Computed values

We ran DFT-PBEsol on S at a substitutional site in diamond-cubic germanium (q = +1, 1 unpaired spin) (remark: from a small supercell, whose images affect the defect strongly) and found that its distance from S to Ge (the 3 nearest Ge) is 2.52 Å and its distance from S to Ge (the 4th nearest Ge) is 2.55 Å.